{"formula": "a-InGaZnO4 with an OH site density of 6.9 sites/nm²", "case": "tricarbonyl(trimethylenemethane)ruthenium adsorbed on a full inhibitor layer of (dimethylamino)trimethylsilane (bound by SiMe3(NMe2) + H* → SiC3H9* + C2H7N; 3.4 per nm²), less one molecule per cell,, A = 1.16 nm² per cell", "xc": "optB88-vdW//r2SCAN+rVV10", "remark": "not checked against measurements; one patch of a glass that a learned potential made; the slab has a lower form", "molecular adsorption energy (negative if bound) [eV]": -0.76}
{"formula": "HfO2", "sg": "Pca2_1, No. 29", "case": "Mg_Hf-Si_Hf pair, minimum-energy configuration at every charge state", "xc": "HSE06", "remark": "not checked against measurements", "lowest principal value of the elastic dipole (positive if it expands the crystal) (charge -2, Fermi level at the valence band top) [eV]": -10.0, "middle principal value of the elastic dipole (positive if it expands the crystal) (charge -2, Fermi level at the valence band top) [eV]": -4.0, "highest principal value of the elastic dipole (positive if it expands the crystal) (charge -2, Fermi level at the valence band top) [eV]": 6.6}
{"formula": "electron-attachment-induced cleavage of vapor-phase SnClBr2 into neutral SnBr2 and the atomic chlorine anion", "xc": "CCSD(T)//ωB97X-D3(BJ)", "remark": "not checked against measurements", "thermochemical threshold energy at 0 K [eV]": -1.65}
{"formula": "Al-rich (1 0 0) antiphase boundary with displacement vector 1/2[1 -1 1] in CsCl-type NiAl", "xc": "r²SCAN", "remark": "not checked against measurements", "antiphase boundary energy (at the chemical potential of elemental Al) [J/m²]": 0.200}
{"formula": "gaseous V(iPr)Cl3⁻", "case": "triplet, anion of: trichloro(isopropyl)vanadium", "xc": "ωB97X-D3(BJ)", "V-C distance (center to ligand) [Å]": 2.042, "V-Cl distance (center to ligand) [Å]": 2.268, "C-V-Cl angle [degrees]": 106, "smallest Cl-V-Cl angle [degrees]": 112, "largest Cl-V-Cl angle [degrees]": 113}
{"formula": "clean Co(0001)", "case": "surface Co atom (bonded to 9 Co, and to N and Si of the adsorbate; 0.2 Å above the adsorbate-free surface's top heavy atom; one of 2 alike) beside reacted SiH(NMe2)3 (split into C6H18N3Si (on Co) and H (on Co)), surface coverage 1.19 nm⁻²", "xc": "PBEsol ΔSCF on r2SCAN+rVV10 geometries", "remark": "its lab check passed, but had no case like this; other products may be lower; about the mean of a spin-split line", "core-level Co 2p3/2 binding-energy shift (relative to the substrate's own line) [eV]": -0.08}
{"formula": "the reaction Ir(cod)(Cp)* → Ir(Cp)* + cod* on Ir(211)", "case": "cod: 1,5-cyclooctadiene", "xc": "RPBE//rev-vdW-DF2", "remark": "a lower path, on which other bonds change too, may exist; only an estimate, as no saddle converged", "activation barrier from the adsorbed reactant [eV]": 3.38, "energy of the transition state relative to the gas-phase reactant [eV]": 3.45}
{"formula": "CaGe2Pt", "sg": "Immm, No. 71", "case": "r2SCAN-relaxed structure, a < b < c", "xc": "LAK + Boltzmann transport with a constant mean free path", "remark": "the same calculation in r2SCAN missed its lab check; so anisotropic that a polycrystal's value can lie far from the mean", "apparent carrier density from the size of the mean Hall coefficient at 295 K [×10²² cm⁻³]": 9.45, "Hall mobility at 295 K per nm of mean free path [cm²/(V s)]": 0.289}
{"formula": "clean Ru(0001)", "case": "HfCl4 adsorbed on a full inhibitor layer of ethanol (bound by EtOH → C2H5O* + ½ H2; 5.7 per nm²), less one molecule per cell,, A = 1.57 nm² per cell", "xc": "r2SCAN+rVV10", "remark": "the inhibitors move aside, over an unknown barrier", "shortest distance from the molecule's Hf to an inhibitor's O [Å]": 2.07, "shortest distance from the molecule's Hf to the surface's Ru [Å]": 2.60, "height of the precursor's Hf above the undisturbed layer's top heavy atom [Å]": -1.6, "net Bader charge of the adsorbed molecule [e]": -0.12}
{"formula": "amorphous oxide of Ga and Zn in the atomic ratio 1:1", "case": "Zn atom (bonded to 5 O at 1.94 to 2.19 Å), defect-free, melt-quenched sample 2", "xc": "HSE06 on r2SCAN geometries", "remark": "such values missed their lab check; a learned potential made the glass", "quadrupole coupling C_Q of ⁶⁷Zn [MHz]": 9.5}
{"formula": "OH-functionalized amorphous SiO2 at 4.1 OH/nm²", "case": "etch step (*O)Si(OH)3 + H2O(g) → *OH + Si(OH)4(g) (H2O breaking the last Si-O back bond; once the site has reacted with 2 H2O), reaction site: Si, initial bonds to O: 1.61, 1.61, 1.63 and 1.65 Å, bond broken: 1.63 Å, cell area: 1.45 nm²", "xc": "r2SCAN+rVV10", "remark": "this method missed its lab check on barriers; a better way to the gas may need less; one patch of a glass that a learned potential made; one site of one small amorphous model; the surface is metastable, as it has a lower form", "overall barrier (largest rise from any state to a later one, desorption included) [eV]": 1.62}
{"formula": "hydrolytic cleavage of Si–H by liquid water in the SiH(GeH3)F–H cluster representing SiGe", "case": "3 additional explicit water molecules, pure water, associative mechanism", "xc": "ωB97M-V/C-PCM//B3LYP-D4", "remark": "this method missed its lab check", "Gibbs energy barrier at 25 °C (largest rise from the reactants or any minimum reached first) [kJ/mol]": 81.7, "log10 of the Eyring rate per bond in s⁻¹ (25 °C, in pure water)": -1.5}
{"formula": "aqueous oxidation of the Si-Sb bond of SiH2(OH)-SbH2 (a cluster model of antimony-doped silicon) by peracetic acid", "case": "stepwise oxidative pathway, 1 M etchant, 3 added explicit waters", "xc": "PBE0-D3(BJ)/SMD//B3LYP-D4", "remark": "this method missed its lab check; B3LYP-D4 and ωB97M-V disagree, so the saddle may be misplaced", "Gibbs energy barrier at 25 °C (largest rise from the reactants or any minimum reached first) [kJ/mol]": 81.2, "log10 of the Eyring rate per bond in s⁻¹ (25 °C, 1 mol/L of etchant)": -1.4}
{"formula": "c-In2O3", "case": "Sn_In-Va_In pair, charge -1, spin 1/2, on the In site with 6 O at a mean 2.18 Å and the In site with 6 O at a mean 2.19 Å, about C1 symmetry, nucleus: In with 6 O at 2.12 to 2.23 Å, 4.7 Å from the atom with the most spin", "xc": "r2SCAN on HSE06 geometries", "remark": "this charge is never the stable one; the isotropic part lacks core polarization", "isotropic ¹¹⁵In hyperfine coupling a [MHz]": -26.1, "axial ¹¹⁵In hyperfine coupling b (A∥ = a + 2b) [MHz]": 1.01}
{"formula": "gaseous WCl3(NH2)", "case": "name: amidotrichlorotungsten", "xc": "PBE0-D3(BJ)//ωB97X-D3(BJ)", "remark": "not checked against measurements", "vertical ionization energy [eV]": 7.73, "adiabatic ionization energy [eV]": 7.30, "vertical electron affinity [eV]": 1.10, "adiabatic electron affinity [eV]": 1.86, "anion vertical detachment energy [eV]": 2.70}
{"formula": "amorphous In-Ga-Zn oxide (In:Ga:Zn = 1:3:6)", "case": "Zn atom (bonded to 4 O; 2.58 Å from the defect) at an O vacancy (charge +2; the missing O was bonded to 1 In and 2 Zn; nearest metals In at 2.3 Å, Zn at 2.6 Å, Zn at 2.9 Å, Zn at 2.9 Å and Zn at 3.1 Å)", "xc": "r²SCAN", "remark": "not checked against measurements; a learned potential made the glass; without the cell's charged background, about 0.2 eV higher per unit of positive charge; with the core hole its sign may differ", "initial-state Zn 1s binding-energy shift (relative to its element's mean in the defect-free film) [eV]": 0.46, "initial-state Zn 1s binding-energy shift (relative to the same atom without the defect) [eV]": 0.60}
{"formula": "gas-phase reaction In(NiPr2)3 → In(NHiPr)(NiPr2)2 + propene", "xc": "ωB97M-V//PBE0-D3(BJ)", "remark": "not checked against measurements", "activation enthalpy at 298 K (one step) [kJ/mol]": 246.3, "Gibbs energy of activation at 298 K and 1 bar (one step) [kJ/mol]": 247, "Gibbs energy of activation at 500 K and 1 bar (one step) [kJ/mol]": 247, "Gibbs energy of activation at 700 K and 1 bar (one step) [kJ/mol]": 247}
{"formula": "MgO", "sg": "Fm-3m", "case": "Li on Mg's site, charge -1, no free-carrier scattering, 1e20 defects/cm³", "xc": "r2SCAN + T-matrix and Boltzmann transport", "remark": "this method missed its lab check on dopants that give free carriers; the defect's scattering is probably a little low", "reduction of the lattice thermal conductivity at 300 K [%]": 8.5, "added thermal resistivity at 300 K [m K/kW]": 1.7}
{"formula": "dimerized silicon (100)-(2×1) whose dimers each carry one hydrogen atom and one NH2 group, the latter always on the same side of the row", "case": "reaction N-H* + AlMe2(OiPr) → N-AlMe(OiPr)* + CH4 (first ligand exchange), in-plane supercell area of 1.18 nm²", "xc": "HSE06-D3(BJ)//r2SCAN+rVV10 with a ωB97M-V cluster correction", "remark": "r2SCAN+rVV10 missed its lab check on barriers", "activation barrier (from the adsorbed state) [eV]": 1.31, "transition-state energy (relative to the separated reactants) [eV]": -0.31, "reverse barrier (from the adsorbed products) [eV]": 1.35}
{"formula": "adsorbed BCl3 on Mo(111)", "xc": "rev-vdW-DF2", "remark": "this method missed its lab check on binding energies", "harmonic free energy of adsorption at 10 Pa (200 °C) [eV]": -1.38, "harmonic free energy of adsorption at 10 Pa (300 °C) [eV]": -1.14, "harmonic free energy of adsorption at 10 Pa (400 °C) [eV]": -0.90}
{"formula": "product-side complex on the gas-phase pathway from CH3CH2OH + Si(O)(OSiH3)3 to CH3CHOH + Si(OH)(OSiH3)3", "case": "doublet; second reactant: a molecular model of a non-bridging oxygen, which is an Si-O radical; surface modeled: silica", "xc": "ωB97X-D3(BJ)", "entropy at 298 K and 1 bar relative to the separated reactants [J/(mol K)]": -180.4, "total Hirshfeld charge on the first reactant's atoms [e]": 0.23, "net spin population on the first reactant's atoms": 0.96}
{"formula": "bare Au(111)", "case": "ordered monolayer of the thiol C6HF5S (R-SH → RS* + ½ H2, R = pentafluorophenyl), 2.75 molecules per nm², 1 per cell", "xc": "BEEF-vdW on rev-vdW-DF2 geometries", "remark": "not checked against measurements; without the metal adatoms that real thiolates bind; without the herringbone reconstruction", "reaction energy per molecule (from the uncoated surface and the gas, negative if favourable) [eV]": -0.31}
{"formula": "amorphous oxide of In and Zn in the atomic ratio 1:3", "case": "O atom (bonded to 4 Zn at 1.96 to 2.00 Å), defect-free, melt-quenched sample 4", "xc": "HSE06 on r2SCAN geometries", "remark": "such values missed their lab check; a learned potential made the glass", "quadrupole coupling C_Q of ¹⁷O [MHz]": -3.78}
{"formula": "amorphous In-Zn oxide (In:Zn = 1:2)", "case": "Zn atom (bonded to 4 O; 2.54 Å from the defect) at an O vacancy (charge 0; the missing O was bonded to 2 In and 3 Zn; nearest metals Zn at 2.0 Å, In at 2.0 Å, Zn at 2.1 Å, In at 2.2 Å and Zn at 2.5 Å)", "xc": "r²SCAN", "remark": "such values missed their lab check; a learned potential made the glass; it may ionize in a larger cell", "quadrupole coupling C_Q of ⁶⁷Zn [MHz]": 14.2, "field-gradient asymmetry η": 0.73}